First-principles data

Compound, Symmetry, Case, Functional, Result, experiment
tetragonal ZnBeTe2, "I-42d, tetragonal", -, DFT (r2SCAN), cell volume per atom 25.4 A^3/atom, -
triclinic scandium orthovanadate, "P-1, triclinic", "ion: Cu, by: interstitial, directions: 1", "a search for hops corrected in HSE06 (with a learned potential, which alone relaxed some or all structures)", lowest barrier to long-range interstitial Cu migration with the HSE06 hybrid functional 0.932 eV, -
trigonal rubidium iron molybdate, "P-3m1, trigonal", (0001) face, r2SCAN+U, adsorption energy of atomic hydrogen on a surface anion -0.09 eV, -
cubic SrIrP, "P2_13, cubic", (520) face, DFT (r2SCAN), work function φ 3.25 eV, -
ZrTi2Co3, P4/mmm, (111) surface, DFT (r2SCAN), surface energy per unit area 2.30 J/m^2, -
orthorhombic Ti5Co6Cu, "Immm, orthorhombic", -, DFT (r2SCAN), calculated density 7.11 g/cc; energy above the convex hull of competing phases 25 meV per atom; energy of cohesion 4.95 eV/atom; density of states at the Fermi level 0.40 per eV per atom, -
Heusler Fe2MnSi, -, "(110) face, slab: large", DFT (r2SCAN), meta-GGA (r2SCAN) adsorption energy for *C 1.38 eV; meta-GGA (r2SCAN) adsorption energy for *O -1.56 eV; r2SCAN adsorption energy of C relative to that of O 2.94 eV, -
monoclinic ordered K0.5Na1.5Al2S3, "C2/m, monoclinic", (131) face, r2SCAN+rVV10, ionization potential 4.54 eV, -
rhombohedral bismuth(III) telluride, "R-3m, rhombohedral", -, r2SCANh, calculated direct band gap 1.27 eV; calculated density 7.33 g/cc; energy above the convex hull of competing phases -62 meV per atom, "smallest direct gap = 0.18 eV, density = 7.815 g/cm³ (tellurobismuthite)"
orthorhombic BaAu2GeSe4, "C222_1, orthorhombic", -, hybrid DFT (HSE06), calculated direct band gap 1.30 eV; calculated band gap including spin-orbit coupling 1.25 eV, -
monoclinic PrAgAsP, "P2_1/m, monoclinic", -, r2SCAN+rVV10, cell volume per atom 21.4 A^3/atom, -
hexagonal MnRuGe, "P-62m, hexagonal", "neutral missing Mn atom (VMn), Mn-rich conditions", DFT (r2SCAN), defect formation enthalpy ΔH_f 1.72 eV, -
orthorhombic BaAg2Au3, "Cmcm, orthorhombic", (310) face, DFT (r2SCAN), surface energy per unit area 0.69 J/m^2, -
rock-salt ScP, Fm-3m, -, r2SCAN+rVV10, G 71 GPa; Young's modulus E 174 GPa, -
rhombohedral Y6RuO12, "R-3, rhombohedral", -, hybrid DFT (HSE06), calculated direct band gap 1.08 eV, -
galena (lead sulphide), "Fm-3m, cubic", -, HSE06+D3, net magnetic moment μ 0.00 Bohr magnetons per atom, -